Simulation summary

Ga on the Zr sublattice at the 180° domain boundary on (010) in polar orthorhombic ZrO2 (Pca2_1, No. 29), defect of charge -1 at (0, 0, 0) in paraelectric parent coordinates, one per 54 Å² of Pbca-like wall, tetragonal pattern inverted, polar layers unshifted / r2SCAN+rVV10 / d_min(Ga) at the lowest-energy domain-wall site: 1.94 angstrom / Bader atomic charge of Ga in the minimum-energy configuration at the domain wall: 2.01 e / shortest bond distance around Ga in the more stable domain: 1.94 angstrom / Bader atomic charge of Ga in the domain where it is most stable: 2.01 e